Calculated properties

gas-phase dissociative electron attachment e⁻ + As(NEtMe)2(OH) → As(NEtMe)2 + OH⁻ by r2SCAN-D4//ωB97X-D3(BJ) (remark: not checked against measurements) -> thermodynamic threshold energy at 0 K 1.90 eV
N$_{2}$H$_{4}$* → NH$_{2}$NH* + H* on Mo(321) already carrying 1.2 × 10¹⁴ C$_{6}$H$_{6}$/cm², slab area 1.67 × 10⁻¹⁴ cm² per cell by rev-vdW-DF2 (remark: this method missed its lab check on clean surfaces' barriers; any barrier to entering the layer is left out) -> E$_{a}$,app (from the gas-phase reactant) -1.22 eV
InGaZnO4 (P2/m), Sn on Ga's site next to a vacancy of In, with its cations ordered, on the In site with 6 O neighbours at a mean 2.19 Å, net spin 1 μB at charge -1 and 0 μB at charge -2 by HISS + one-dimensional multiphonon theory with HSE06 coupling (remark: the same atoms are lower as another defect; from an extrapolated curve; near or past the s-wave limit, so it only shows fast capture; such values missed their lab check badly, and real capture can be far faster) -> hole trapping cross-section at room temperature, direct multiphonon mechanism, trap charge -2 before capture 4.1e-14 cm²
oxidation of the silicon–hydrogen bond of SiH$_{3}$-H with H$_{2}$SO$_{5}$ in aqueous medium, 3 more explicit waters, c(etchant) = 1 mol/L, etchant preassembled, oxidation in one step by ωB97M-V/SMD//B3LYP-D4 (remark: this method missed its lab check; B3LYP-D4 and ωB97M-V disagree, so the saddle may be misplaced; probably too high, as this functional overestimates saddles with a long O-O bond) -> electronic part (gas phase) of the Gibbs activation barrier at 25 °C 127.1 kJ mol⁻¹, continuum solvation term of the activation Gibbs energy ΔG‡ at 25 °C -8.0 kJ mol⁻¹, vibrational zero-point term in the activation Gibbs energy at T = 25 °C -4.1 kJ mol⁻¹, thermal enthalpy contribution to ΔG‡ at 25 °C 0.8 kJ mol⁻¹, −TΔS‡ at 25 °C 38.3 kJ mol⁻¹
Al(C$_{2}$H$_{5}$)$_{3}$···F pre-reaction complex for gas-phase abstraction leading to Al(C$_{2}$H$_{4}$)(C$_{2}$H$_{5}$)$_{2}$ + HF, doublet spin state by PW6B95-D3(BJ)//ωB97X-D3(BJ) (remark: not checked against measurements) -> 298 K enthalpy referenced to the isolated reactants -396.1 kJ mol⁻¹
C (Fd-3m), Na on C's site, charge -1, spin 1, about C2v symmetry, nucleus: C with 3 C at 1.47 to 1.48 Å and 1 Na at 1.87 Å, with the most spin, mean of 2 alike by HSE06 -> ¹³C Fermi contact term a 45.4 MHz, ¹³C anisotropic hyperfine parameter b (A∥ = a + 2b) 36.8 MHz, ∫(ρ↑ − ρ↓) dV over the atom's Voronoi cell 0.585 electrons, PAW-sphere s spin population of the atom 0.026 electrons, N$_{p}$↑ − N$_{p}$↓ in the atom's PAW sphere 0.396 electrons
oxygen interstitial close to the SiO$_{2}$/Si$_{3}$N$_{4}$ interface, 0.5 Å from interface 2 in a-SiO$_{2}$, bonded to 2 Si for q = +2 and to 2 Si for q = -2 by HSE06 (remark: one site in one model; shallow levels aren't counted; includes a wider rearrangement of the stack; the defect moves or rebonds away from this site; its depth differs with its charge) -> preferred charge state for a Fermi level at the valence band top of amorphous Si$_{3}$N$_{4}$ 2 e, q(E$_{F}$ = E$_{CBM}$), a-Si$_{3}$N$_{4}$ -2 e
zircon-type HfSiO$_{4}$, (H$_{i}$–F$_{O}$) defect complex, charge -1, spin 1/2, about C1 symmetry, nucleus: Si with 1 H at 1.47 Å, 3 O at 1.65 to 1.67 Å and 1 F at 1.98 Å, 3.59 Å from the atom with the most spin by r2SCAN on HSE06 geometries (remark: this charge is never the stable one; the isotropic part lacks core polarization) -> isotropic hyperfine interaction with the ²⁹Si nucleus -132 MHz, b(²⁹Si) (A∥ = a + 2b) -3.17 MHz
reaction Ni(CH3C(O)CHC(CH2)O)(acac)* → Ni(acac)* + CH3C(O)CHC(CH2)O* on Al-terminated Ni2Al3(10-11), acac: acetylacetonate by harmonic transition-state theory on r2SCAN+rVV10//rev-vdW-DF2 (remark: the same calculation in rev-vdW-DF2 missed its lab check on barriers; the barrier may be far too high, as the path may not begin at the reactant's lowest pose) -> base-10 logarithm of the forward reaction rate constant in s⁻¹ at 200 °C 0.8, base-10 logarithm of the forward reaction rate constant in s⁻¹ at 300 °C 2.9, base-10 logarithm of the forward reaction rate constant in s⁻¹ at 400 °C 4.4, 300 °C reverse rate constant per site at unit coverages, log10(k/s⁻¹) -12.9
RuSi (Pm-3m), under a constant hydrostatic pressure of 8 GPa, in shear on (110) along [001], other stresses relaxed, stress and strain counted from the hydrostatic state by r²SCAN (remark: past the first instability in r2SCAN) -> ε$_{⊥}$ (normal to the slip plane) at shear strain γ = 14% 2.0 %, ε$_{⊥}$ (normal to the slip plane) at shear strain γ = 17.5% 3.2 %, ε$_{⊥}$ (normal to the slip plane) at shear strain γ = 21% 4.5 %, ε$_{⊥}$ (normal to the slip plane) at shear strain γ = 24.5% 5.9 %, ε$_{⊥}$ (normal to the slip plane) at shear strain γ = 28% 7.2 %, ε$_{⊥}$ (normal to the slip plane) at shear strain γ = 31.5% 8.5 %
amorphous-phase Ga$_{2}$O$_{3}$, Ga atom (bonded to 4 O; 3.80 Å from the defect) at an O vacancy (charge 0; the missing O was bonded to 3 Ga; nearest metals Ga at 1.4 Å, Ga at 1.5 Å, Ga at 2.3 Å, Ga at 3.3 Å and Ga at 3.3 Å) by r²SCAN (remark: such values missed their lab check; a learned potential made the glass) -> ⁷¹Ga quadrupole coupling constant (C_Q) -17.8 MHz, electric-field-gradient (EFG) asymmetry η 0.82
a-InGaO (In:Ga = 1:5), O atom (bonded to 1 In and 2 Ga at 1.84 to 2.19 Å), defect-free, melt-quenched sample 8 by r²SCAN (remark: such values missed their lab check; a learned potential made the glass) -> ¹⁷O quadrupolar coupling constant C_Q 5.52 MHz, electric-field-gradient (EFG) asymmetry η 0.47
vitreous GeSe$_{2}$, one H2 molecule, saddle point at a single cell's diffusion bottleneck, whose center is 2.21 Å from the closest atom of the guest-free glass, closest contact d(H–Se) = 2.72 Å by r2SCAN+rVV10 (remark: a learned potential made the glass) -> q$_{Bader}$(molecule) -0.02 e, length of the intramolecular bond (r$_{intra}$) 0.746 Å, maximum displacement magnitude among the glass matrix atoms 0.77 Å, glass-network distortion energy ΔE$_{dist}$ 0.17 eV
amorphous In-Ga-Zn oxide (In:Ga:Zn = 4:2:3), Zn atom (neighbours O at 1.96, 1.97, 1.97 and 1.98 Å; nearest metal Ga at 3.04 Å; 4.7 Å from the defect) at an O vacancy holding one H (charge 0; as H on metal; the missing O was bonded to 2 In and 2 Zn; nearest metals In at 1.9 Å, Zn at 2.2 Å, In at 2.3 Å, Zn at 2.3 Å and In at 3.3 Å) by LAK on r2SCAN geometries (remark: a learned potential made the glass; this form is never the stable one in HSE06) -> integrated s spin density within the atom's PAW sphere 0.002 electrons, n$_{p}$↑ − n$_{p}$↓ within the atomic PAW sphere 0.002 electrons, atomic d spin population ρ$_{d}$ within the PAW radius 0.002 electrons
baddeleyite-type HfO$_{2}$, (Zr$_{Hf}$–Lu$_{Hf}$) defect complex, charge +1, spin 1, about C1 symmetry, nucleus: Hf with 7 O at 2.04 to 2.20 Å, 2.11 Å from the atom with the most spin by HSE06 (remark: the isotropic part lacks core polarization) -> ¹⁷⁷Hf isotropic hyperfine parameter a$_{iso}$ -9.88 MHz, ¹⁷⁷Hf anisotropic hyperfine parameter b (A∥ = a + 2b) -0.37 MHz
amorphous In-Ga-Zn oxide (In:Ga:Zn = 4:1:1), O atom (bonded to 2 In and 1 Ga; 2.47 Å from the defect) at interstitial H (charge +1; as a hydroxyl; nearest metals In at 2.6 Å, In at 2.7 Å, In at 2.7 Å, In at 3.0 Å and In at 3.1 Å) by r²SCAN (remark: such values missed their lab check; a learned potential made the glass) -> ¹⁷O quadrupolar coupling constant C_Q 3.46 MHz, electric-field-gradient (EFG) asymmetry η 0.66
rupture of the Zr–O linkage of ZrF$_{3}$–OSi(OH)$_{3}$ (a molecular model of zirconium silicate) on reaction with HF in water, 3 added explicit waters, c(etchant) = 1 mol/L, via initial addition of the new group to the metal by ωB97M-V/C-PCM//B3LYP-D4 (remark: this method missed its lab check; includes the metal's uptake of water; the metal may hold too few waters; forms with a further bridge, which can be much lower, were left out) -> G(product complex) − G(separated reactants) at 25 °C -119.8 kJ mol⁻¹
amorphous oxide with a metal composition of In:Ga:Zn = 10:1:1, Zn atom (bonded to 4 O; 2.74 Å from the defect) at an O vacancy holding one H (charge -1; as H on metal; the missing O was bonded to 4 In; nearest metals In at 1.7 Å, In at 1.9 Å, In at 2.6 Å, In at 2.6 Å and In at 4.0 Å) by LAK on r2SCAN geometries (remark: such values missed their lab check; a learned potential made the glass; it may ionize in a larger cell; metals trap two of the electrons, and in HSE06 such forms are almost never as stable as charge +1) -> C_Q (e²qQ/h) of ⁶⁷Zn -16.5 MHz
a-SiO$_{2}$ surface at a coverage of 4.1 OH/nm², band of the O-H stretch of OH bonded to Si (one mode per cell) at the reacting site after the step O-H* + O-Ru(EtCp)* → (O)2Ru* + EtCpH (earlier: Ru(EtCp)(dmpd) binds at O-H and loses dmpd as Hdmpd; dmpd = 2,4-dimethylpentadienyl), computational cell 1.5 nm² in area by rev-vdW-DF2 (remark: one small patch, and a learned potential made the glass; the product may have lower forms) -> avg. bond length (stretching bonds) 0.972 Å
F⁻/NH$_{4}$⁺ attack on the Si–O bond of Si(NH$_{2}$)(OH)$_{2}$–OSiH$_{3}$ (SiON cluster model) in water, with 3 extra water molecules treated explicitly, 1 mol L⁻¹ preassembled etchant, via an associative pathway by ωB97M-V/SMD//B3LYP-D4 (remark: this method missed its lab check) -> electronic energy ΔE of the prereaction complex referenced to the free reactants -59.1 kJ mol⁻¹, electronic energy of the first saddle point (Si–F bond formation) measured from the separated reactants -36.8 kJ mol⁻¹, electronic energy of the adduct intermediate relative to the separated reactants -56.6 kJ mol⁻¹, electronic energy change from the isolated reactants to transition state 2 (Si-O bond dissociation) -15.9 kJ mol⁻¹, product complex (PC) electronic energy relative to infinitely separated reactants -80.3 kJ mol⁻¹
wurtzite AlN (P63mc), Ca on Al's site next to Mg on Al's site, charge 0, spin 1, about Cs symmetry, nucleus: Ca with 4 N at 2.18 to 2.25 Å, part of the defect, 2.22 Å from the atom with the most spin by DD-PBE0 on HSE06 geometries (remark: the ground state is unsure) -> calcium-43 NQCC 3.85 MHz, ∫(ρ↑ − ρ↓) dV over the atom's Voronoi cell 0.095 electrons
regular Si-N bond near the nitridated SiO$_{2}$/4H-SiC interface on either polar face of 4H-SiC, 1.2 Å into the 4H-SiC from interface 2, the C face, (000-1), of 4H-SiC against nitrided SiO2, total charge 0, reaction: among the atoms of Si-N + H2O, a step that breaks O-H and forms N-H and Si-O by r2SCAN + harmonic transition-state theory (remark: one path at one site in one model; a more direct path may be much lower; only H's modes are counted; no tunnelling; not checked against measurements) -> H/D KIE for the forward step at 125 °C 3.9, H/D KIE for the forward step at 400 °C 2.4, KIE (k$_{H}$/k$_{D}$) of the reverse reaction at 125 °C 3.7, KIE (k$_{H}$/k$_{D}$) of the reverse reaction at 400 °C 2.3
the aqueous cleavage of the In-N bond of In(NH2)2(NH3)-NHIn(NH2)2(NH3) (a cluster model of InN) by OH⁻, 3 further explicit waters, etchant at 1 mol/L, hydrolysis by r2SCAN-D4/SMD//B3LYP-D4 (remark: this method missed its lab check; the change with temperature is unreliable; the metal has fewer neighbors than in many solids, so may react far more easily than its film; the metal may hold too few waters; ωB97M-V's barriers on metals are below measured ones; forms with a further bridge, which can be much lower, were left out) -> log10 of the per-bond transition state theory rate in s⁻¹ at 80 °C in 1 M etchant 6.4
Si–N bond-breaking reaction between H$_{2}$F$_{3}$⁻ and a cluster mimicking silicon nitride (Si(NHSiH$_{3}$)(NH$_{2}$)$_{2}$-NHSiH$_{3}$) under aqueous conditions, 1 M etchant, 3 more waters treated explicitly, associative channel by ωB97M-V/SMD//B3LYP-D4 (remark: this method missed its lab check) -> electronic energy ΔE of the prereaction complex referenced to the free reactants -69.3 kJ mol⁻¹, electronic energy of the first saddle point (Si–F bond formation) measured from the separated reactants -58.0 kJ mol⁻¹, ΔE$_{elec}$ of the first intermediate (adduct) vs. separated reactants -124.7 kJ mol⁻¹, ΔE$_{elec}$ of transition state TS2 (2-fold H transfer) vs. separated reactants -91.8 kJ mol⁻¹, electronic energy ΔE of intermediate 2 (adduct) referenced to the free reactants -149.3 kJ mol⁻¹, electronic energy change from the separated reactants to the third transition state, in which a new Si–F bond is formed -113.3 kJ mol⁻¹